beta-silicon nitride in P63/m, Ta at an interstitial site, charge -2, spin 1/2, about C1 symmetry, nucleus: N with 3 Si at 1.70 to 1.82 Å, 3.25 Å from the atom with the most spin; HSE (remark: a lower, rearranged state exists); ¹⁴N Fermi contact hyperfine constant 4.68 MHz; dipolar hyperfine coupling T of ¹⁴N (A∥ = A_iso + 2T) 0.83 MHz; quadrupolar coupling constant CQ for nitrogen-14 -2.08 MHz; asymmetry parameter η 0.19; atomic spin population (Voronoi partitioning) 0.026 electrons; Ns↑ − Ns↓ in the atom's PAW sphere 0.002 electrons
aluminum nitride, N-on-Al antisite defect, charge +1, spin 1/2, about Cs symmetry, nucleus: N with 1 N at 1.45 Å and 3 Al at 1.98 to 2.09 Å, 1.45 Å from the atom with the most spin, mean of 2 alike; r2SCAN on HSE06 geometries (remark: in a test radical the isotropic part was over 25% off the all-electron value); ¹⁴N Fermi contact hyperfine constant 4.14 MHz; dipolar hyperfine coupling T of ¹⁴N (A∥ = A_iso + 2T) 4.56 MHz